Simulation summary

We ran B3LYP-D4/C-PCM on the intermediate in the aqueous cleavage of the In-O bond of In(OH)2(H2O)-OZn(OH)(H2O)2 (a cluster model of an oxide of In, Ga, Zn or Sn, such as IGZO or ITO) by H3PO4 (3 further explicit waters, etchant at 1 mol/L, a path on which the metal first binds the new group; at this point: with the bond whole and a new group other than water on the metal) and found that its In-O distance (bond to the leaving group) is 2.184 Å.
We ran B3LYP-D4/C-PCM on the second transition state in the aqueous cleavage of the In-O bond of In(OH)2(H2O)-OSi(OH)3 (a cluster model of a silicate of In) by HF2⁻ (3 further explicit waters, etchant at 1 mol/L, a path on which the metal first binds the new group; at this point: In-F forms) and found that its In-O distance (bond to the leaving group) is 2.098 Å, its magnitude of the imaginary frequency is 97 cm-1, its In-F distance (forming bond) is 2.545 Å and its angle between the forming bond and the bond to the leaving group is 83 degrees.